formula, system, theory, remark, result
amorphous InGaZnO4 of low density (4.75 g/cm³), "O atom (neighbours Zn at 1.98 Å (which has 4 O), In at 2.10 Å (4 O), Zn at 2.11 Å (4 O), In at 2.17 Å (5 O); 2.49 Å from the defect) at an O vacancy (charge +2; the missing O was bonded to 1 In, 1 Ga and 1 Zn; nearest metals Ga at 2.1 Å, In at 2.5 Å, Zn at 2.5 Å, In at 3.3 Å and Ga at 3.4 Å), 1 eV broadening, energy scale calibrated to ZnO's measured peak", LAK with a full core hole on r²SCAN geometries, not checked against measurements; a learned potential made the glass, "oxygen K-edge photoabsorption cross section at peak 1 of 3 1.07 Mb; σ_abs at O K-edge peak 2 of 3 0.65 Mb; O K-edge XAS peak height (absolute cross section, 3rd of 3 peaks) 0.45 Mb"
amorphous gallium zinc oxide with an atomic Ga:Zn ratio of 1:1, "O atom (neighbours Ga at 1.83 Å (which has 4 O), Zn at 1.92 Å (4 O), Zn at 2.00 Å (3 O); 3.23 Å from the defect) at an O vacancy (charge 0; the missing O was bonded to 4 Zn; nearest metals Zn at 1.8 Å, Zn at 1.8 Å, Zn at 1.9 Å, Zn at 3.0 Å and Ga at 3.3 Å), broadening = 1 eV, energy calibrated to expt. ZnO peak", r²SCAN with a full core hole, not checked against measurements; a learned potential made the glass, "oxygen K-edge photoabsorption cross section at peak 1 of 4 0.85 Mb; σ_abs at O K-edge peak 2 of 4 0.93 Mb; O K-edge XAS peak height (absolute cross section, 3rd of 4 peaks) 0.65 Mb; peak absorption cross section σ_peak at the oxygen K edge (4th peak out of 4) 0.51 Mb"
amorphous gallium zinc oxide with an atomic Ga:Zn ratio of 5:1, "O atom (neighbours Ga at 1.84 Å (which has 4 O), Ga at 1.84 Å (4 O), Zn at 2.06 Å (4 O); 2.35 Å from the defect) at an O vacancy (charge +2; the missing O was bonded to 3 Ga and 1 Zn; nearest metals Zn at 2.3 Å, Ga at 2.4 Å, Ga at 2.5 Å, Ga at 2.6 Å and Ga at 3.2 Å), broadening = 1 eV, energy calibrated to expt. ZnO peak", r²SCAN with half a core hole, not checked against measurements; a learned potential made the glass; includes a lasting rearrangement of the glass, "oxygen K-edge photoabsorption cross section at peak 1 of 3 1.01 Mb; σ_abs at O K-edge peak 2 of 3 1.45 Mb; O K-edge XAS peak height (absolute cross section, 3rd of 3 peaks) 0.50 Mb"
amorphous InGaZnO_x (In/Ga/Zn molar ratio 3/2/1), "O atom (neighbours In at 2.23 Å (which has 5 O), In at 2.24 Å (6 O), In at 2.28 Å (6 O), In at 2.33 Å (5 O)), pristine structure from quench run 1, 1 eV line broadening, absolute energy scale set by the measured peak of ZnO", r²SCAN with a full core hole, not checked against measurements; a learned potential made the glass, "oxygen K-edge photoabsorption cross section at peak 1 of 3 1.01 Mb; σ_abs at O K-edge peak 2 of 3 1.01 Mb; O K-edge XAS peak height (absolute cross section, 3rd of 3 peaks) 0.36 Mb"
amorphous InGaZnO_x (In/Ga/Zn molar ratio 5/1/6), "O atom (neighbours Zn at 1.96 Å (which has 4 O), Zn at 1.98 Å (4 O), Zn at 2.03 Å (5 O), In at 2.14 Å (5 O)), pristine structure from quench run 7, 1 eV line broadening, absolute energy scale set by the measured peak of ZnO", r²SCAN with a full core hole, not checked against measurements; a learned potential made the glass, oxygen K-edge photoabsorption cross section at peak 1 of 2 1.51 Mb; σ_abs at O K-edge peak 2 of 2 0.57 Mb
amorphous gallium zinc oxide with an atomic Ga:Zn ratio of 2:1, "O atom (neighbours Ga at 1.80 Å (which has 4 O), Ga at 1.85 Å (4 O), Zn at 2.00 Å (4 O); 3.36 Å from the defect) at an O vacancy (charge +2; the missing O was bonded to 2 Ga and 1 Zn; nearest metals Zn at 2.6 Å, Ga at 2.9 Å, Ga at 3.0 Å, Ga at 3.1 Å and Ga at 3.2 Å), broadening = 1 eV, energy calibrated to expt. ZnO peak", r²SCAN with a full core hole, not checked against measurements; a learned potential made the glass, oxygen K-edge photoabsorption cross section at peak 1 of 2 1.10 Mb; σ_abs at O K-edge peak 2 of 2 0.72 Mb
amorphous InGaZnO_x (In/Ga/Zn molar ratio 2/1/3), "O atom (neighbours Zn at 1.94 Å (which has 4 O), Zn at 2.03 Å (4 O), In at 2.10 Å (6 O), Zn at 2.13 Å (4 O)), pristine structure from quench run 2, 1 eV line broadening, absolute energy scale set by the measured peak of ZnO", r²SCAN with a full core hole, not checked against measurements; a learned potential made the glass, O K-edge peak absorption cross section (single peak) 1.11 Mb
amorphous In-Zn oxide (In:Zn = 1:5), "O atom (neighbours Zn at 1.95 Å (which has 4 O), Zn at 2.01 Å (4 O), Zn at 2.01 Å (4 O), In at 2.19 Å (5 O)), defect-free, quenched sample 2, 1 eV broadening, energy scale calibrated to ZnO's measured peak", LAK with a full core hole on r²SCAN geometries, not checked against measurements; a learned potential made the glass, "oxygen K-edge photoabsorption cross section at peak 1 of 4 0.93 Mb; σ_abs at O K-edge peak 2 of 4 0.86 Mb; O K-edge XAS peak height (absolute cross section, 3rd of 4 peaks) 0.48 Mb; peak absorption cross section σ_peak at the oxygen K edge (4th peak out of 4) 0.43 Mb"
amorphous In-Zn oxide (In:Zn = 1:2), "O atom (of a hydroxyl; neighbours Zn at 2.05 Å (which has 4 O), Zn at 2.23 Å (4 O), In at 2.29 Å (6 O), Zn at 2.44 Å (5 O); H at 0.972 Å; 0.97 Å from the defect) at interstitial H (charge +1; as a hydroxyl; nearest metals Zn at 2.4 Å, Zn at 2.6 Å, Zn at 2.6 Å, In at 2.7 Å and Zn at 2.8 Å), 1 eV broadening, energy scale calibrated to ZnO's measured peak", LAK with a full core hole on r²SCAN geometries, not checked against measurements; a learned potential made the glass, oxygen K-edge photoabsorption cross section at peak 1 of 2 1.33 Mb; σ_abs at O K-edge peak 2 of 2 0.44 Mb
non-crystalline In2O3, "O atom (neighbours In at 2.03 Å (which has 5 O), In at 2.07 Å (6 O), In at 2.17 Å (6 O)), pristine structure from quench run 7, 1 eV line broadening, absolute energy scale set by the measured peak of ZnO", r²SCAN with a full core hole, not checked against measurements; a learned potential made the glass, "oxygen K-edge photoabsorption cross section at peak 1 of 3 0.94 Mb; σ_abs at O K-edge peak 2 of 3 0.76 Mb; O K-edge XAS peak height (absolute cross section, 3rd of 3 peaks) 0.52 Mb"
amorphous indium zinc oxide with an atomic In:Zn ratio of 2:1, "O atom (neighbours In at 2.14 Å (which has 5 O), In at 2.19 Å (5 O), In at 2.24 Å (6 O), In at 2.28 Å (6 O)), pristine structure from quench run 1, 1 eV line broadening, absolute energy scale set by the measured peak of ZnO", r²SCAN with a full core hole, not checked against measurements; a learned potential made the glass, "oxygen K-edge photoabsorption cross section at peak 1 of 3 1.11 Mb; σ_abs at O K-edge peak 2 of 3 0.85 Mb; O K-edge XAS peak height (absolute cross section, 3rd of 3 peaks) 0.40 Mb"
amorphous indium zinc oxide with an atomic In:Zn ratio of 1:3, "O atom (neighbours Zn at 1.97 Å (which has 4 O), Zn at 2.01 Å (4 O), In at 2.10 Å (5 O), In at 2.34 Å (6 O)), pristine structure from quench run 5, 1 eV line broadening, absolute energy scale set by the measured peak of ZnO", r²SCAN with a full core hole, not checked against measurements; a learned potential made the glass, oxygen K-edge photoabsorption cross section at peak 1 of 2 1.14 Mb; σ_abs at O K-edge peak 2 of 2 0.63 Mb
amorphous In-Ga-Zn oxide (In:Ga:Zn = 2:2:1), "O atom (neighbours Ga at 1.96 Å (which has 4 O), Zn at 2.01 Å (4 O), Zn at 2.09 Å (4 O), In at 2.14 Å (5 O)), defect-free, quenched sample 5, 1 eV broadening, energy scale calibrated to ZnO's measured peak", r²SCAN with half a core hole, not checked against measurements; a learned potential made the glass, "oxygen K-edge photoabsorption cross section at peak 1 of 3 1.65 Mb; σ_abs at O K-edge peak 2 of 3 1.10 Mb; O K-edge XAS peak height (absolute cross section, 3rd of 3 peaks) 0.42 Mb"
amorphous indium gallium oxide with an atomic In:Ga ratio of 1:5, "O atom (neighbours Ga at 1.82 Å (which has 4 O), Ga at 1.90 Å (4 O), In at 2.14 Å (5 O)), pristine structure from quench run 8, 1 eV line broadening, absolute energy scale set by the measured peak of ZnO", r²SCAN with half a core hole, not checked against measurements; a learned potential made the glass, "oxygen K-edge photoabsorption cross section at peak 1 of 3 0.85 Mb; σ_abs at O K-edge peak 2 of 3 1.40 Mb; O K-edge XAS peak height (absolute cross section, 3rd of 3 peaks) 0.44 Mb"
non-crystalline Ga2O3, "O atom (neighbours Ga at 1.81 Å (which has 4 O), Ga at 1.86 Å (5 O), Ga at 2.08 Å (4 O); 2.18 Å from the defect) at an O vacancy (charge 0; the missing O was bonded to 3 Ga; nearest metals Ga at 1.4 Å, Ga at 1.7 Å, Ga at 2.3 Å, Ga at 3.0 Å and Ga at 3.6 Å), broadening = 1 eV, energy calibrated to expt. ZnO peak", LAK with a full core hole on r²SCAN geometries, not checked against measurements; a learned potential made the glass, "oxygen K-edge photoabsorption cross section at peak 1 of 3 0.88 Mb; σ_abs at O K-edge peak 2 of 3 0.83 Mb; O K-edge XAS peak height (absolute cross section, 3rd of 3 peaks) 0.38 Mb"
amorphous In-Ga-Zn oxide (In:Ga:Zn = 2:3:1), "O atom (neighbours Ga at 1.84 Å (which has 4 O), Ga at 1.91 Å (5 O), In at 2.22 Å (5 O); 2.49 Å from the defect) at an O vacancy (charge 0; the missing O was bonded to 1 In and 2 Ga; nearest metals Ga at 1.5 Å, In at 1.9 Å, Ga at 2.4 Å, Ga at 3.3 Å and Ga at 3.7 Å), 1 eV broadening, energy scale calibrated to ZnO's measured peak", LAK with a full core hole on r²SCAN geometries, not checked against measurements; a learned potential made the glass, "oxygen K-edge photoabsorption cross section at peak 1 of 3 1.08 Mb; σ_abs at O K-edge peak 2 of 3 0.81 Mb; O K-edge XAS peak height (absolute cross section, 3rd of 3 peaks) 0.71 Mb"